DFT results

trigonal Au2TlKTe2 (space group P-3m1) / PBEsol / bulk modulus: 35 GPa
Mg3ScNi4 (space group P4/mmm) / PBEsol / bulk modulus: 100 GPa